{"compound": "a single Pd adatom on Rh(111)", "method": "transition-state theory on PBEsol", "remark": "the same calculation in r2SCAN+rVV10 missed its lab check on barriers", "rate per path of hopping in the easiest direction (25 °C) [s⁻¹]": 1e+10, "rate per path of hopping in the easiest direction (100 °C) [s⁻¹]": 2.8e+10}
{"compound": "Ga₂O₃ (amorphous)", "system": "Ga atom (neighbours O at 1.83 and 1.91 Å; H at 1.56 Å; nearest metal Ga at 2.70 Å; 1.12 Å from the defect) at an O vacancy with one H 2.1 Å away (charge 0; as H on metal; the missing O was bonded to 3 Ga; the metals nearest to the vacant site are Ga at 1.1 Å, Ga at 1.8 Å, Ga at 3.0 Å, Ga at 3.5 Å and Ga at 3.7 Å)", "method": "r²SCAN", "remark": "not checked against measurements; a learned potential made the glass; this method's Ga and In couplings were 30 to 70% too small in two measured radicals; the isotropic part lacks core polarization; this form is never the stable one in HSE06", "isotropic ⁶⁹Ga hyperfine coupling [MHz]": 76.0, "principal ⁶⁹Ga hyperfine value (smallest in size) [MHz]": 1.0, "principal ⁶⁹Ga hyperfine value (middle in size) [MHz]": -2.0, "principal ⁶⁹Ga hyperfine value (largest in size) [MHz]": 229}
{"compound": "individual O atom on the (110) surface of Cu", "method": "transition-state theory on RPBE with r²SCAN+rVV10's prefactor", "remark": "the same calculation in r2SCAN+rVV10 missed its lab check on barriers", "rate per path of hopping in the second easiest direction (25 °C) [s⁻¹]": 2.1e+07, "rate per path of hopping in the second easiest direction (100 °C) [s⁻¹]": 2e+08, "rate per path of hopping in the second easiest direction (250 °C) [s⁻¹]": 2.5e+09, "rate per path of hopping in the second easiest direction (400 °C) [s⁻¹]": 1e+10}
{"compound": "aqueous cleavage of the Si-H bond of SiF3-H by F⁻ with NH4⁺", "system": "3 further explicit waters, etchant at 1 mol/L, its parts already together, associative path", "method": "PBE0-D3(BJ)/SMD//B3LYP-D4", "remark": "this method missed its lab check", "Gibbs energy of the reactant complex relative to the separated reactants (25 °C) [kJ/mol]": 31.5, "Gibbs energy of the first intermediate relative to the separated reactants (adduct, 25 °C) [kJ/mol]": -26.1, "Gibbs energy of the second transition state relative to the separated reactants (Si-O forms, 25 °C) [kJ/mol]": -5.7, "Gibbs energy of the second intermediate relative to the separated reactants (adduct, 25 °C) [kJ/mol]": -8.4, "Gibbs energy of the third transition state relative to the separated reactants (Si-H breaks and 3 H transfers, 25 °C) [kJ/mol]": 34.5, "Gibbs energy of the product complex relative to the separated reactants (25 °C) [kJ/mol]": -105.7}